First-principles data

crystal; symmetry; system; functional; result
titanium vanadium nitride (Ti3V2N4); C2/m; under an applied pressure of 4 GPa; DFT (r2SCAN); calculated band gap 0.00 eV
Pb4GeS2Se3; R-3m; on the lattice of Pb4SnS2Se3; PBE0; calculated smallest direct gap 1.395 eV